Calculations on monoclinic Ni$_3$Sn$_4$(100) with a tetragonal Fe$_2$B(101) overlayer with r2SCAN+rVV10 yield a shortest distance across the interface of 1.93 angstrom and a ΔΦ (Fe$_2$B relative to Ni$_3$Sn$_4$) of -0.12 eV. With r2SCAN meta-GGA, we obtain for Bi in place of Si at the interface of Ti5Si3(10-11) on Si(001) (1.69×10¹⁴ per cm²) (remark: another sort of site lies lower; a lone dopant may differ; an idealized interface; this method failed its lab check) an electron SBH of 0.16 eV and a Schottky barrier height to p-type material, φ$_{Bp}$ of 0.62 eV. Calculations on P4/mmm Ba2Nb5O9(001) on Pnnm PtO2(110) with r2SCAN+rVV10 yield a shortest distance across the interface of 1.93 angstrom and an interfacial dipole shift of -4.77 eV. With r2SCAN+rVV10, we obtain for rhombohedral BaGeF$_6$(11$\bar{2}$0) with a tetragonal AgAlS$_2$(110) overlayer a W$_{sep}$ of 0.28 J/m², a shortest distance across the interface of 1.85 angstrom and an interfacial dipole shift of 1.20 eV. Calculations on the junction between Sn$_{0.09375}$Ge$_{0.90625}$ and ZnS$_{0.5}$Se$_{0.4375}$Te$_{0.0625}$ on a (110) GaAs substrate with HSE06 with spin–orbit coupling (remark: this method failed a lab check: barrier for electrons) yield a conduction-band edge of ZnS0.5Se0.4375Te0.0625 above that of Sn0.09375Ge0.90625 of 0.179 eV. Calculations on the junction between InP$_{0.1875}$As$_{0.8125}$ and InAs on a (001) InAs$_{0.875}$P$_{0.125}$ substrate with HSE06 with spin–orbit coupling yield a conduction-band edge of InAs above that of InP0.1875As0.8125 of -0.086 eV, a valence-band edge of InP0.1875As0.8125 above that of InAs of -0.078 eV, a calculated energy gap of InP0.1875As0.8125 of 0.467 eV and a calculated energy gap of InAs of 0.303 eV. Calculations on VNi$_2$ in contact with β-Ga$_2$O$_3$(100) with r2SCAN meta-GGA yield a specific interface energy γ$_i$ of 1.38 J/m². Calculations on rhombohedral MgAl$_2$Se$_4$(0001) with a trigonal HfSe$_2$(0001) overlayer with r2SCAN+rVV10 yield a W$_{sep}$ of 0.27 J/m², a shortest distance across the interface of 3.88 angstrom and an interfacial dipole shift of 0.04 eV. With r2SCAN+rVV10 with HSE06 band edges, we obtain for a bilayer with ZrNCl on top of SbI$_3$ (remark: this method failed a lab check: barrier for holes) a valence-band edge of SbI$_3$ above that of ZrNCl of 0.955 eV. Calculations on tetragonal ScVO$_4$(101) with a cubic ScAl$_3$(110) overlayer with r2SCAN+rVV10 yield a shortest distance across the interface of 1.86 angstrom and an interfacial dipole shift of 0.08 eV. With r2SCAN+rVV10 with HSE06 band edges, we obtain for orthorhombic Ni$_2$Si(100)/monoclinic LuTaO$_4$(010) (remark: this method failed a lab check: a barrier's change between two metals on one substrate) a φ$_{Bn}$ of 0.92 eV and a φ$_{Bp}$ of 4.79 eV. Calculations on monolayer WS2 on Al(110) with r2SCAN+rVV10 with HSE06 band edges (remark: this method failed a lab check: a barrier's change between two contacts, against spectra) yield a φ$_{Bn}$ of 0.333 eV and a φ$_{Bp}$ of 1.733 eV.